Calculations on Ba3LaZr2Ti2N8 in Pm with r2SCAN+rVV10, for the best-conducting or the mean polarisation (remark: above a zero of ε1 at 0.50 eV that is too damped to count) yield an energy of the lowest plasmon for the best-conducting or the mean polarisation of 12.22 eV.

Calculations on AlHf3S6 in I41/amd with r2SCAN+rVV10, for the best-conducting or the mean polarisation (remark: above a zero of ε1 at 0.98 eV that is too damped to count) yield an energy of the lowest plasmon for the best-conducting or the mean polarisation of 20.30 eV.